Computed values

With r2SCAN on HSE06 geometries, we obtain for the (Li_i–Ca_Ga) defect complex in wurtzite gallium nitride (P63mc, No. 186) (charge +1, spin 1/2, about Cs symmetry, nucleus: N with 4 Ga at 1.92 to 1.95 Å, 2.81 Å from the atom with the most spin, mean of 2 alike) a quadrupolar coupling constant C_Q for nitrogen-14 of 0.28 MHz and a net unpaired spin inside the atomic Voronoi polyhedron of 0.069 electrons.
Calculations on In at the Σ7 (0001) twist grain boundary in hcp Ru (one solute atom per 1.33 nm²) with DFT-r2SCAN (remark: only its sign was checked against measurements) yield a solute-induced change in the work of separation per solute atom in the Rice-Wang model, lowest-energy site on either fracture surface (negative = embrittling) of -1.72 eV and a change in ideal work of separation per area, solute in its most stable free-surface site on either side of -0.21 J/m².
With RPBE//r2SCAN+rVV10, we obtain for the etch step (*Ge)2(*GeH)Si(OH) + HF(g) → (*Ge)(*GeH)SiF(OH) + *GeH (HF breaking the Si-Ge back bond) on (100) surface of Si0.5Ge0.5 whose dimers each carry OH on silicon and H on germanium, on alternate sides of the row (central Si with r(Si–O) = 1.66 Å and r(Si–Ge) = 2.38, 2.39, 2.46 Å before reaction, scissile bond 2.38 Å, A_cell = 1.22 nm²) (remark: not checked against measurements; one random arrangement of the alloy) an E_ads = E(surface + reactant) − E(surface) − E(reactant) of -0.35 eV, an energy of the product state with respect to the non-interacting reactants of -0.15 eV and an E(product) − E(separated reactants) at the best site found of -0.36 eV.
Calculations on the gas-phase ligand exchange Nb((CH3)3CN)(N(CH3)2)3 + SiH(CH3)3 → NbH((CH3)3CN)(N(CH3)2)2 + Si(CH3)3(N(CH3)2) with ωB97X-D3(BJ) yield a ΔS_r(T = 298 K, P = 1 bar) of 33.8 J/(mol K) and a ΔZPE_rxn of -2.4 kJ/mol.
Calculations on the reaction SiH2I2* → SiHI2* + H* on Si-terminated IrSi(011) (axes b < a < c) precovered with 8.9 Cl per nm² (lateral cell area: 1.57 nm²) with harmonic transition-state theory on optB88-vdW//rev-vdW-DF2 (remark: the same calculation in rev-vdW-DF2 missed its lab check on clean surfaces' barriers; it may split as it lands; only an estimate, as no saddle converged) yield a log10(k_f/s⁻¹) at 200 °C of 0.7, a log10(k_f/s⁻¹) at 300 °C of 2.6 and a log10(k_f/s⁻¹) at 400 °C of 4.0.
Calculations on an individual manganese atom adsorbed on the (111) surface of copper under an equibiaxial compressive strain of 1.5% with transition-state theory on RPBE with r2SCAN+rVV10's prefactor (remark: not checked against measurements; only a scale, as the barrier is under 3 kT) yield a surface-diffusion hop rate per path, lowest-barrier direction, 25 °C of 6.3e+11 s⁻¹, a surface-diffusion hop rate per path, lowest-barrier direction, 100 °C of 7.6e+11 s⁻¹, a surface-diffusion hop rate per path, lowest-barrier direction, 250 °C of 9.4e+11 s⁻¹ and a surface-diffusion hop rate per path, lowest-barrier direction, 400 °C of 1.1e+12 s⁻¹.
With r2SCAN-D4//ωB97X-D3(BJ), we obtain for the homogeneous gas-phase protolytic reaction between TaBr3Cl2 and HCl producing TaBr2Cl3 and HBr (remark: the same calculation in ωB97M-V missed its lab check on transition metals' reaction enthalpies) an enthalpy of reaction at 298 K of -3.2 kJ/mol.
With LAK on r2SCAN geometries, we obtain for a Ga atom (bonded to 4 O; 3.95 Å from the defect) at interstitial H (charge -1; as a hydroxyl; nearest metals Zn at 2.4 Å, In at 2.6 Å, Ga at 2.6 Å, Ga at 2.6 Å and Zn at 2.7 Å) in amorphous InGaZnO_x (In/Ga/Zn molar ratio 1/3/6) (remark: such values missed their lab check; a learned potential made the glass; metals trap two of the electrons, and in HSE06 such forms are almost never as stable as charge +1) a ⁷¹Ga NMR quadrupolar coupling parameter C_Q of 16.0 MHz.
With DFT-r2SCAN, we obtain for a single arsenic vacancy near the interface of fully strained Al0.25Ga0.75As on (001)-oriented GaAs (in GaAs, 6.4 Å from interface 1, bonded to 4 Ga atoms) (remark: one site in one model; the defect moves or rebonds away from this site; not converged with the cell's size; the same calculation in HSE06 missed its lab check) a spacing of the (q/q−1) and (q+1/q) charge transition levels, U_eff = ε(q/q−1) − ε(q+1/q), at q = -1 of 0.33 eV and a spacing of the (q/q−1) and (q+1/q) charge transition levels, U_eff = ε(q/q−1) − ε(q+1/q), at q = -2 of -0.24 eV.
With PBEsol ΔSCF on r2SCAN+rVV10 geometries, we obtain for a Ta atom (in C12H29N3Ta; bonded to 3 N, and to 2 O of the surface) of the adsorbed product of the step O-H* + Ta(NtBu)(NEt2)3 → O-Ta(NtBu)(NEt2)2* + HNEt2 on hydroxylated monoclinic ZrO2(-111) surface (4.5 bridging OH/nm²) (areal coverage of 0.75 per square nanometer) (remark: its lab check passed, but had no case like this; its calibration, in a metal, may not carry over; the product may have lower forms; less sure for a transition metal in a compound) a BE(Ta 4f7/2) relative to E_vac of the surface prior to adsorption (single-line experimental calibration) of 28.87 eV.
With DFT-PBEsol, we obtain for Si-doped polar orthorhombic Hf0.75Zr0.25O2 (Pca2₁) with Si on 3.12% of cation sites (stress-free, one Hf23Zr8SiO64 SQS, most favourable unconstrained ferroelectric reversal path identified in a cell of 32 f.u.) (remark: not checked against measurements) an energy barrier for polarization reversal of 25.0 meV per formula unit.
Calculations on Be_Ti in tetragonal PTO with DD-RSH-CAM yield an ε(0/2-) − E_v of 0.89 eV and an E_c − ε(0/2-) of 2.97 eV.
With DFT-r2SCAN, we obtain for the (V_O–Be_Ga) defect complex in β-gallium(III) oxide (C2/m, No. 12) (q = -1, sites: O (3 Ga at 1.84–1.94 Å) and Ga (6 O at 1.94–2.07 Å)) (remark: the vacancy's electrons may be shared out unevenly) an average net Bader charge of 2 oxygen atoms at a distance of 1.9 Å from the defect centre of -1.44 e, an average net Bader charge of 2 oxygen atoms at a distance of 2.5 Å from the defect centre of -1.30 e, an average net Bader charge of 2 gallium atoms at a distance of 2.5 Å from the defect centre of 1.31 e, a Bader charge on a single O atom at 2.7 Å from the defect centre of -1.44 e, an average net Bader charge of 2 oxygen atoms at a distance of 3.1 Å from the defect centre of -1.29 e and a Bader charge on a single O atom at 3.3 Å from the defect centre of -1.31 e.
With r2SCAN on r2SCAN+rVV10 geometries, we obtain for a V atom (in Cl2HOV; bonded to O and 2 Cl, and to 2 O of the surface) of the adsorbed product of the step O-VCl3* + H2O + H2O → O-VCl2(OH)* + HCl + H2O (earlier: VCl4 binds at O-H and loses Cl as HCl) on silanol-terminated SiO2 (α-cristobalite, (101) face) with 4.9 single ≡Si–OH sites per nm² (areal coverage of 0.61 per square nanometer) (remark: the product may have lower forms; less sure, as electrons probably drifted into a level that the hole pulls down) a net Bader charge of the core-ionized vanadium atom, core-hole charge included of 1.78 e, a local spin moment of V in the presence of the core hole of 1.32 μ_B and an adsorbate Bader electron gain in the core-hole state (overstates charge transfer) of 0.48.
With DFT-HSE06, we obtain for the (V_O–Al_Si) defect complex in zircon (ZrSiO4) (charge-state-specific ground-state geometry) (remark: the supercell may bias an open shell's anisotropy; not checked against measurements) a (+2/+1) charge transition level above the VBM at -1.5% hydrostatic volume change of 0.551 eV, a (+2/+1) charge transition level above the VBM at +1.5% hydrostatic volume change of 0.646 eV, a (+2/+1) charge transition level above the VBM at -2% biaxial strain in the (001) plane of 0.516 eV, a (+2/+1) charge transition level above the VBM at -1% strain under uniaxial stress along [100], most favorable defect orientation of 0.526 eV and a (+2/+1) charge transition level above the VBM at +1% strain under uniaxial stress along [100], most favorable defect orientation of 0.570 eV.
With DFT-r2SCAN, we obtain for an O atom (bonded to 3 In; 2.56 Å from the defect) at interstitial H (charge +1; as a hydroxyl; nearest metals In at 2.7 Å, In at 2.7 Å, In at 2.8 Å, In at 2.9 Å and In at 3.0 Å) in amorphous In-Ga oxide (In:Ga = 3:1) (remark: not checked against measurements; a learned potential made the glass; includes a lasting rearrangement of the glass; without the cell's charged background, about 0.2 eV higher per unit of positive charge; with the core hole its sign may differ) an initial-state O 1s core-level binding energy shift relative to the O average in the defect-free film of -0.62 eV and an initial-state ΔBE(O 1s) vs. the same atom without the defect of -0.06 eV.
Calculations on wurtzite ZnS with Mg on 16.7% of the cation sites (stress-free, one quasi-random Zn40Mg8S48 cell) with r2SCAN+rVV10 yield a cell volume normalised by the number of cation sites of 39.75 Å³, a c/a axial ratio of 1.637 and an average internal parameter u of 0.3748.
With dielectric-dependent r2SCAN hybrid on r2SCAN geometries, we obtain for Bi on P's site at the P core of the 30° Shockley partial in InP (F-43m) (Burgers vector 1/6⟨112⟩, line along ⟨110⟩, glide plane (111), core structure: glide set, with its core atoms paired along the line, one defect per 16.7 Å of line) (remark: the same calculation in r2SCAN missed its lab check in Si) a defect–dislocation binding energy for q = 0, positive for attraction of 0.36 eV.
With PBE0-D3(BJ)//ωB97X-D3(BJ), we obtain for the gas-phase dissociation Ti(OMe)3(OSiMe3) → Ti(OMe)3 + OSiMe3 (remark: not checked against measurements) a bond dissociation energy (BDE) at 0 K of 4.67 eV.
With transition-state theory with Eckart tunneling on r2SCAN-D4//ωB97X-D3(BJ), we obtain for the gas-phase insertion TaH3Cp2 + SiF2 → TaH2(SiHF2)Cp2 (remark: the same calculation in ωB97M-V missed its lab check on rates; overstated, as the saddle lies below the reactants; may be far slower at low pressure) a log10 of the bimolecular rate constant in cm³/(molecule·s) at 100 °C (high-pressure limit) of -10.6, a log10 of the bimolecular rate constant in cm³/(molecule·s) at 200 °C (high-pressure limit) of -11.5, a log10 of the bimolecular rate constant in cm³/(molecule·s) at 300 °C (high-pressure limit) of -12.1 and a log10 of the bimolecular rate constant in cm³/(molecule·s) at 400 °C (high-pressure limit) of -12.5.
Calculations on the zinc blende polymorph of ZnO with an anion-site S fraction of 2.08% (fully relaxed Zn48O47S supercell) with r2SCAN+rVV10 (remark: not checked against measurements) yield a unit-cell parameter a of 4.555 Å.
With r2SCAN+rVV10, we obtain for Ba,Ta-codoped polar orthorhombic HfO2 (Pca2₁) with 6.25% Ba and 12.5% Ta on the cation sites (σ = 0, single SQS configuration, Hf26Ta4Ba2O64) an effective coordination number of oxygen of 3.2 and an average length of bonds to O of 2.119 Å.
Calculations on Mg on Ga's site next to Mg on Ga's site in zinc-blende GaP (F-43m) (charge -1, spin 1/2, about C2v symmetry, nucleus: P with 3 Ga at 2.33 to 2.35 Å and 1 Mg at 2.48 Å, 3.89 Å from the atom with the most spin, mean of 2 alike) with r2SCAN on HSE06 geometries (remark: probably depends on the cell's size) yield a net unpaired spin inside the atomic Voronoi polyhedron of 0.082 electrons.
Calculations on Ta_Hf in HZO (HfZrO4) (Pc, No. 7) (spin magnetic moments of 1 and 0 μB in charge states -2 and -3, respectively) with DFT-r2SCAN (remark: one charge is never the lowest (negative U); a lower electronic state was found; the host also self-traps holes; such values missed their lab check) yield an emission FWHM at 0 K for hole capture in charge state -3 of 0.38 eV.